Computed values

With PET-OMat-S (machine-learned potential), we obtain for CaLa5S8 (space group I-4) a bulk modulus of 67 GPa.
With DFT-LDA, we obtain for an ultrathin sheet of WReSe4 a work function of 4.5 eV.
With HSE06 hybrid DFT, we obtain for GaAl4As5 (space group I-4m2) (+1% uniaxial strain along [110]) a mean transverse strain of -0.294 %.
Calculations on Sr4PbO5 (space group I4) with r2SCAN meta-GGA (remark: doubtful) yield a hole mass (harmonic mean over directions) of 0.835 m_e.